* TiN(100), clean surface, band of the antisymmetric Ti-N stretch of N bonded to Mo and five Ti (mixed with the N-Mo stretch of Mo bonded to Cl, N and two O; the higher in wavenumber of 2 such; one mode per cell) at the reacting site after the step MoO2Cl2 → MoO2Cl* + Cl*, 1.2 nm² cell: r2SCAN+rVV10 (remark: such values missed their lab check in r2SCAN+rVV10; the product may have lower forms) harmonic normal-mode frequency 613 cm^-1
* baddeleyite (zirconium oxide), Ag-for-Zr substitution, charge +2, spin 1/2, about C1 symmetry, nucleus: O with 1 Ag at 2.10 Å and 3 Zr at 2.24 to 2.57 Å, 2.57 Å from the atom with the most spin: PBEsol on HSE06 geometries (remark: a lower, rearranged state exists) ¹⁷O Fermi contact term -8.30 MHz, uniaxial hyperfine constant b of the oxygen-17 nucleus (A∥ = a + 2b) -11.8 MHz, C_Q(¹⁷O) -7.08 MHz, net spin within the atom's Voronoi cell 0.081 electrons
* indium zinc oxide (amorphous, 5 In per 1 Zn), O atom (bonded to 4 In; 3.45 Å from the defect) at an O vacancy (charge +2; the missing O was bonded to 3 In; nearest metals In at 1.9 Å, In at 2.0 Å, In at 2.2 Å, In at 3.7 Å and In at 3.9 Å): r2SCAN (remark: not checked against measurements; a learned potential made the glass; without the cell's charged background, about 0.2 eV higher per unit of positive charge; with the core hole its sign may differ) initial-state O 1s binding energy relative to the average for oxygen in the defect-free film -0.05 eV, initial-state ΔBE(O 1s) vs. the same atom without the defect -0.18 eV
* reaction Ir(hfac)(CO)2* → Ir(hfac)(CO)* + CO* on Ir(111) precovered with 4.3 C2H5 per nm², 1.61 nm² cell, hfac: hexafluoroacetylacetonate: RPBE//rev-vdW-DF2 ΔE_a,app (covered − clean), with gas-phase reference states 1.49 eV
* reaction cyclo[CH(SiH3)CHCHCHCH]* → cyclo[CH(SiH2)CHCHCHCH]* + H* on Si-terminated HfSi(210) (axes b < c < a): rev-vdW-DF2 (remark: not checked against measurements) ΔE of reaction with adsorbates at infinite separation 0.11 eV
* β-Si3N4(0001) surface with 6.0 F and 6.0 NH per nm², C atom (in C4H10Al; bonded to 3 H and C; one of 2 alike) of reacted AlEt3 (split into C4H10AlF (with F from the slab, on F) and C2H5 (on Si)), coverage 0.67 per nm²: PBEsol ΔSCF on r2SCAN+rVV10 geometries (remark: not checked against measurements; other products may be lower) C 1s binding energy shift relative to C bonded to 3 H and C in gas-phase AlEt3 -0.53 eV
* dissociation of adsorbed Co(CO)4 into adsorbed Co(CO)3 and CO on Si-terminated CoSi2(111) with 5.4 preadsorbed Co atoms per nm², 1.12 nm² cell: optB88-vdW//rev-vdW-DF2 (remark: the same calculation in rev-vdW-DF2 missed its lab check on clean surfaces' barriers; the program warned about an electronic state; no saddle, as the path falls straight to the products) maximum energy along the proposed reaction path, relative to the gas-phase reactant -3.26 eV
* the reaction Ru(EtCp)(dmpd)* → Ru(EtCp)* + dmpd* on Ru(10-15) precovered with 1.2 (EtCp) per nm², 1.69 nm² cell, dmpd: 2,4-dimethylpentadienyl: rev-vdW-DF2 (remark: this method missed its lab check on clean surfaces' barriers; the clean surface was searched harder than the layer) ΔE_a,app (covered − clean), with gas-phase reference states 0.25 eV
* Si self-diffusion along the Σ19 (331)[1-10] symmetric tilt grain boundary in diamond-cubic Si, charge 0: PBEsol (remark: not checked against measurements; not relaxed in its magnetic state; a filled level lies in the conduction band, so the defect's own charge may not be the cell's) change in diffusion activation energy from bulk to boundary (direction of lowest activation energy) -1.23 eV
* Ti in P63/mmc, Cl migration by the interstitial mechanism: r2SCAN (remark: not checked against measurements) energy barrier to diffusion parallel to the (001) plane uncorrected for zero-point vibrations 1.25 eV, ZPE-corrected diffusion barrier in the (001) plane 1.23 eV
* cubic indium sesquioxide, Ir-for-In substitution, on the In site with 6 O neighbours at a mean 2.18 Å, net spin 2 μB at charge +2 and 1 μB at charge +1: HISS (remark: the host also self-traps holes; such values missed their lab check) luminescence band width at 0 K for capture of a hole by the defect with charge +1 0.43 eV
* aqueous cleavage of the Si-Si bond of SiHF-Si on an edge of a ten-atom cage cut from silicon and capped with H, as on a (100) face (a cluster model of silicon) by acid hydrolysis with H3O⁺, 3 further explicit waters, etchant at 1 mol/L, a second alternative to the lowest path found, associative path: r2SCAN-D4/SMD//B3LYP-D4 (remark: this method missed its lab check; rough, as a constrained structure stands in for a saddle; probably too high, as the hydronium must stay beside the bond) ΔG‡ at 25 °C (maximum rise in G from the reactants or any prior minimum) 151.3 kJ mol⁻¹
* a-HfO2 surface at a coverage of 6.7 OH/nm², band of the bend of OH bonded to two Hf (the 5th highest in wavenumber of 6 such; one mode per cell), 1.2 nm² cell: rev-vdW-DF2 (remark: not checked against measurements; one small patch, and a learned potential made the glass) integrated IR absorption intensity per cell, polarised along the surface normal 43 km/mol
* zircon (ZrSiO4), La-for-Zr substitution complexed with a F-for-O substitution, charge -1, spin 1/2, about Cs symmetry, nucleus: F with 1 Si at 1.65 Å, 1 Zr at 2.38 Å and 1 La at 2.54 Å, part of the defect, 2.38 Å from the atom with the most spin: HSE06 (remark: this charge is never the stable one; in a test radical the isotropic part was over 25% off the all-electron value) a_iso(¹⁹F) -9.41 MHz, anisotropic ¹⁹F hyperfine constant b (A∥ = a + 2b) 11.6 MHz
* MgO in Fm-3m, Ga on Mg's site next to Na on Mg's site, charge -1, spin 1/2, about C2v symmetry, nucleus: Mg with 6 O at 2.05 to 2.11 Å, 4.24 Å from the atom with the most spin, mean of 2 alike: r2SCAN on HSE06 geometries (remark: this charge is never the stable one) ²⁵Mg NQCC -2.25 MHz, net spin within the atom's Voronoi cell 0.009 electrons
* antipolar orthorhombic (Pbca) ZrO2 with N on 3.12% of the anion sites and Cl on 3.12% of the anion sites, stress-free, Zr32O60N2Cl2 cell: r2SCAN+rVV10 average volume per cation 34.33 Å^3
* a-In–Ga–Zn–O with cation ratio In:Ga:Zn = 1:2:1, In atom (bonded to 5 O; 3.75 Å from the defect) at an O vacancy (charge 0; the missing O was bonded to 2 In and 1 Ga; nearest metals Zn at 1.5 Å, Ga at 1.8 Å, In at 2.2 Å, In at 2.4 Å and In at 3.7 Å): r2SCAN (remark: not checked against measurements; a learned potential made the glass; with the core hole its sign may differ) initial-state In 1s binding energy relative to the average for indium in the defect-free film 0.09 eV, initial-state ΔBE(In 1s) vs. the same atom without the defect 0.25 eV
* ditantalum silicide in I4/mcm, free-standing (110) slab, 1.16 nm thick,, 11 atomic layers, both faces Ta-terminated and cut 0.75 Å above the next Si layer: r2SCAN (remark: this method missed its lab check on elements' work functions) electron work function 4.01 eV
* the reaction SiH3Cl* → SiH2Cl* + H* on Co/Si-terminated CoSi(100) precovered with 3.4 CO per nm², 1.17 nm² cell: harmonic transition-state theory on rev-vdW-DF2 (remark: this method missed its lab check on clean surfaces' barriers) log10 of the reverse reaction rate per site in s⁻¹ at unit coverages and 300 °C 9.7, log10(reaction probability per collision from the gas) at 300 °C, site blocking by the layer ignored 0.0
* α-cristobalite SiO2(101) with 4.9 single silanols per nm², band of the antisymmetric Si-O stretch of O bonded to two Si (one mode per cell) at the reacting site after the step Si-O-H* + HfCl4 → Si-O-HfCl3* + HCl (earlier: SiCl4 binds at O-H and loses Cl as HCl, then H2O replaces the grafted group's Cl with OH, releasing HCl (three times)), 1.6 nm² cell: PBEsol (remark: not checked against measurements; the product may have lower forms; rough, from few k-points) in-plane IR intensity per cell (x + y) 170 km/mol
* A-lanthanum(III) oxide, Zr-for-La substitution complexed with a Hf-for-La substitution, charge +1, spin 1/2, about Cs symmetry, nucleus: Zr with 5 O at 2.05 to 2.16 Å, part of the defect and with the most spin: DD-PBE0 on HSE06 geometries (remark: this charge is never the stable one; the isotropic part is numerically unsure by about 3 MHz; the isotropic part lacks core polarization) ⁹¹Zr isotropic hyperfine coupling constant -4.33 MHz
* Hf0.5Zr0.5O2/SiO2 bilayer on (001) silicon, Zr atom (bonded to 6 O at 1.94 to 2.64 Å; 4.2 Å from the defect's centre; 4.7 Å into the amorphous Hf0.5Zr0.5O2 from the SiO2/Hf0.5Zr0.5O2 interface nearest the channel's upper face) at interstitial H (charge +1; 1.4 Å into the amorphous Hf0.5Zr0.5O2 from the SiO2/Hf0.5Zr0.5O2 interface nearest the channel's lower face) in a stack: r2SCAN ΔSCF on HSE06 geometries (remark: atoms' shifts narrowly missed their lab check; one small model of the interface; without the defect, a final state kept from drawing electrons into an empty level; a final state kept from drawing electrons into an empty level) Zr 3d core-level shift relative to the same atom in the defect-free structure -0.22 eV
* O-precovered Rh(211) slab (5.6 O atoms/nm²) with adsorbed Rh(acac)3, 1.78 nm² cell, acac: acetylacetonate: rev-vdW-DF2 shortest C–Rh bond length between adsorbate and surface 2.26 Å, longest C-C bond length in the adsorbate 1.51 Å, longest intra-adsorbate Rh-O bond length 2.02 Å, longest intra-adsorbate C-O bond length 1.28 Å
* ZrN in Fm-3m, randomly placed Cu atoms on Zr sites, 2.9 per 100 lattice sites, or 6% of the Zr sites: PBEsol atomic RMSD from ideal lattice sites 0.12 Å, largest principal lattice strain in any cell vs. the perfect crystal at the same volume (±2 points) 0.2 %